tetragonal Ca6AuAg [#139]; DFT (r2SCAN); volume 33.0 Å³ per atom
monoclinic Pt5PdTe12 [#12], point defect Se_Te (site 1 of 4), 1 in 24; r2SCAN+D3(BJ); density of states within about 0.4 eV of the Fermi level 0.351 states/eV per atom
orthorhombic Mg2AgGaSe2S2 [#42]; SevenNet-l3i5 (machine-learned potential); transverse speed of sound in a polycrystal 2.099 km/s; elastic Debye temperature 242.2 K
tetragonal MgLu2Ge2 [#127], (100) facet, 7.1 Å film; hybrid DFT (HSE06); calculated band gap 0.00 eV
monoclinic Sr2CoB2O6 [#12]; DFT (PBEsol) (remark: not the ground state); largest spin moment on one atom 2.539 μB
Hf2CS [R3m]; PET-OMAD-S (machine-learned potential); formation energy -1.41 eV per atom
hexagonal Mg2Cu3Ga [#194], point defect Hg_Ga, 1 in 6; DFT (r2SCAN); substitution energy 0.94 eV
tetragonal AgCuHgSiS4 [#82], point defect Cl_S, 1 in 16; r2SCAN+D3(BJ) (remark: doubtful: it includes the strain energy of another functional's geometry); substitution energy 0.50 eV
WMo2Cr [P4/mmm], (110) surface, 8.7 Å film; DFT-LDA; density of states within about 0.2 eV of the Fermi level 1.014 states/eV per atom
cubic SrAu4In [#216], point defect K_Sr, 25% K; DFT (r2SCAN); extinction coefficient at 193 nm 1.484
hexagonal Ru5Pt [#189], point defect Cu_Ru (next to 3 Pt and 9 Ru), 1 in 30; DFT (PBEsol); density of states within about 0.4 eV of the Fermi level 0.945 states/eV per atom
tetragonal Nb6PtGa [#139], (100) facet, 11.9 Å film; hybrid DFT (HSE06); work function 4.65 eV
NiCu5Al6 [Cmmm], neutral Al vacancy (next to 6 Al, 6 Cu and 2 Ni), 36-atom cell, from the pure elements; hybrid DFT (HSE06) (remark: doubtful: it includes the strain energy of another functional's geometry); formation energy 0.52 eV
hexagonal TiTaAl [#194], (10-10) facet, 15.8 Å film; r2SCAN+rVV10; density of states within about 0.2 eV of the Fermi level 0.611 states/eV per atom
monoclinic InGaAl4SbAs5 [#8]; DFT (PBEsol); formation energy -0.29 eV per atom
cubic yttrium hexaboride [#221], point defect Pd_Y, 1 in 4; optB88-vdW (remark: doubtful: it includes the strain energy of another functional's geometry); substitution energy 3.82 eV